Computed values

Li4UO5 (space group I4/m), (001)-plane biaxial strain: +1.5% / N12 / εs 17.0
AuGaS2 (space group P42/m) / DFT (PBEsol) / εs 5.8